The C-Fe pair (C_O–Fe_Ga) in β-Ga2O3 (space group C2/m) (charge +3, spin 2, on the Ga site with 6 O at a mean 2.00 Å and the O site with 3 Ga at a mean 1.87 Å, about Cs symmetry, nucleus: O with 3 Ga at 1.87 to 2.09 Å and 1 Fe at 2.15 Å, 2.15 Å from the atom with the most spin) was studied in HSE06, where its oxygen-17 hyperfine interaction tensor eigenvalue closest to zero equals -7.81 MHz, its principal component of A(¹⁷O) with the second-largest magnitude equals -9.13 MHz, its principal component of A(¹⁷O) with the largest absolute value equals -16.6 MHz and its core-polarisation term of the isotropic ¹⁷O HFCC equals 1.86 MHz.
Within r2SCAN+rVV10, a single Ir atom adsorbed on monolayer hexagonal BN (remark: functionals disagree on its spin) is found to have a distance to the closest B atom at the energetically most favorable site of 2.41 Å, a had at the global-minimum site (zero at the clean surface's outermost atom) of 1.91 Å, a Bader charge in the most favourable adsorption site of -0.05 e and an abs(ms) of the adatom from Hirshfeld partitioning, lowest-energy adsorption site of 2.60 μB.
An O atom (bonded to 3 In and 1 Zn; 2.61 Å from the defect) at an O vacancy holding two H (charge 0; as two H on metals; the missing O was bonded to 4 In; nearest metals In at 2.2 Å, In at 2.3 Å, In at 2.4 Å, In at 2.8 Å and Zn at 3.0 Å) in amorphous In-Ga-Zn-O (In:Ga:Zn = 2:1:3) was studied in LAK on r2SCAN geometries (remark: such values missed their lab check; a learned potential made the glass; the sign means little, as η is near 1), where its ¹⁷O quadrupole coupling constant (C_Q) equals -1.97 MHz.
A Ru atom (in a molecule with no bond to the surface; bonded to 10 C) of intact adsorbed (benzene)(1,3-cyclohexadiene)ruthenium on hydroxylated α-Al2O3(0001) slab carrying 15.3 bridging OH groups per square nanometer of surface (coverage 0.73 per nm²) was studied in PBEsol ΔSCF on r2SCAN+rVV10 geometries (remark: not checked against measurements; less sure for a transition metal in a compound), where its core-level Ru 3d5/2 binding-energy shift (relative to Ru bonded to 10 C in gaseous Ru(C6H6)(chd)) equals -0.94 eV.